## Bi2NiTiO6 [R3]
r2SCAN+U results
B/G ratio: 2.27
P-wave velocity V_P: 4.64 km s⁻¹
transverse sound velocity: 2.44 km s⁻¹
Debye sound velocity v_D: 2.73 km s⁻¹
Debye temperature θ_D: 351 K
lower limit of lattice thermal conductivity: 0.99 W/(m K)

## Sr₅Fe₄MoO₁₅ [C2/m]
r2SCAN+U results
B/G ratio: 1.87
P-wave velocity V_P: 7.04 km s⁻¹
transverse sound velocity: 3.93 km s⁻¹
Debye sound velocity v_D: 4.38 km s⁻¹
Debye temperature θ_D: 571 K
lower limit of lattice thermal conductivity: 1.6 W/(m K)

## HfRhIrGa [I4̄m2]
r2SCAN results
remark: metallic, and in good metals electrons carry most of the heat
B/G ratio: 2.39
P-wave velocity V_P: 4.85 km s⁻¹
transverse sound velocity: 2.51 km s⁻¹
Debye sound velocity v_D: 2.81 km s⁻¹
Debye temperature θ_D: 336 K
lower limit of lattice thermal conductivity: 0.89 W/(m K)

## plutonium sesquicarbide [I4̄3d]
r2SCAN results
remark: metallic, and in good metals electrons carry most of the heat
B/G ratio: 1.45
P-wave velocity V_P: 4.25 km s⁻¹
transverse sound velocity: 2.55 km s⁻¹
Debye sound velocity v_D: 2.82 km s⁻¹
Debye temperature θ_D: 347 K
lower limit of lattice thermal conductivity: 0.89 W/(m K)

## BaNi₂In [P6₃/mmc]
r2SCAN results
remark: metallic, and in good metals electrons carry most of the heat
B/G ratio: 2.88
P-wave velocity V_P: 3.67 km s⁻¹
transverse sound velocity: 1.79 km s⁻¹
Debye sound velocity v_D: 2.01 km s⁻¹
Debye temperature θ_D: 209 K
lower limit of lattice thermal conductivity: 0.49 W/(m K)

## Na₃NpO₄(OH)₂·2H₂O [P2₁/c]
r2SCAN results
B/G ratio: 2.15
P-wave velocity V_P: 3.90 km s⁻¹
transverse sound velocity: 2.09 km s⁻¹
Debye sound velocity v_D: 2.34 km s⁻¹
Debye temperature θ_D: 318 K
lower limit of lattice thermal conductivity: 0.94 W/(m K)

## EuPd₂Si₂ [I4/mmm]
r2SCAN results
remark: metallic, and in good metals electrons carry most of the heat
B/G ratio: 2.28
P-wave velocity V_P: 4.83 km s⁻¹
transverse sound velocity: 2.54 km s⁻¹
Debye sound velocity v_D: 2.84 km s⁻¹
Debye temperature θ_D: 324 K
lower limit of lattice thermal conductivity: 0.81 W/(m K)
lab value: Debye temperature = 215 K (Mössbauer derived; crystalline, high temperature region, 151Eu Mössbauer)

## Na₅MnS₄ [Pmmn]
r2SCAN results
B/G ratio: 3.20
P-wave velocity V_P: 4.56 km s⁻¹
transverse sound velocity: 2.14 km s⁻¹
Debye sound velocity v_D: 2.41 km s⁻¹
Debye temperature θ_D: 248 K
lower limit of lattice thermal conductivity: 0.59 W/(m K)

## Sc₆CP₂Se₃ [C2/m]
r2SCAN results
remark: metallic, and in good metals electrons carry most of the heat
B/G ratio: 1.42
P-wave velocity V_P: 6.64 km s⁻¹
transverse sound velocity: 4.00 km s⁻¹
Debye sound velocity v_D: 4.42 km s⁻¹
Debye temperature θ_D: 497 K
lower limit of lattice thermal conductivity: 1.2 W/(m K)

## YZnGa [P6₃mc]
r2SCAN results
remark: metallic, and in good metals electrons carry most of the heat
B/G ratio: 1.26
P-wave velocity V_P: 5.17 km s⁻¹
transverse sound velocity: 3.21 km s⁻¹
Debye sound velocity v_D: 3.54 km s⁻¹
Debye temperature θ_D: 389 K
lower limit of lattice thermal conductivity: 0.88 W/(m K)

## La₄GaSi₃ [Pmm2]
r2SCAN results
remark: metallic, and in good metals electrons carry most of the heat
B/G ratio: 1.52
P-wave velocity V_P: 4.65 km s⁻¹
transverse sound velocity: 2.75 km s⁻¹
Debye sound velocity v_D: 3.05 km s⁻¹
Debye temperature θ_D: 305 K
lower limit of lattice thermal conductivity: 0.64 W/(m K)

## ZnIn₂Te₂Se₂ [C2]
r2SCAN+rVV10 results
B/G ratio: 1.90
P-wave velocity V_P: 3.25 km s⁻¹
transverse sound velocity: 1.81 km s⁻¹
Debye sound velocity v_D: 2.01 km s⁻¹
Debye temperature θ_D: 192 K
lower limit of lattice thermal conductivity: 0.39 W/(m K)

## TlAuCl4 [C2/c]
r2SCAN+rVV10 results
B/G ratio: 3.11
P-wave velocity V_P: 2.22 km s⁻¹
transverse sound velocity: 1.05 km s⁻¹
Debye sound velocity v_D: 1.18 km s⁻¹
Debye temperature θ_D: 117 K
lower limit of lattice thermal conductivity: 0.27 W/(m K)

## yttrium lithium fluoride [I4₁/a]
r2SCAN results
B/G ratio: 2.58
P-wave velocity V_P: 5.76 km s⁻¹
transverse sound velocity: 2.91 km s⁻¹
Debye sound velocity v_D: 3.26 km s⁻¹
Debye temperature θ_D: 425 K
lower limit of lattice thermal conductivity: 1.2 W/(m K)

## CuPdCl₄ [P1̄]
r2SCAN+rVV10 results
B/G ratio: 2.17
P-wave velocity V_P: 2.87 km s⁻¹
transverse sound velocity: 1.53 km s⁻¹
Debye sound velocity v_D: 1.71 km s⁻¹
Debye temperature θ_D: 182 K
lower limit of lattice thermal conductivity: 0.42 W/(m K)

## PrAu₂Si₂ [I4/mmm]
r2SCAN results
remark: metallic, and in good metals electrons carry most of the heat
B/G ratio: 2.15
P-wave velocity V_P: 4.38 km s⁻¹
transverse sound velocity: 2.35 km s⁻¹
Debye sound velocity v_D: 2.62 km s⁻¹
Debye temperature θ_D: 291 K
lower limit of lattice thermal conductivity: 0.70 W/(m K)